Simulation summary

* MgZnO2 in Cm, (010) surface, 6.5 Å film: LDA electron affinity 3.80 eV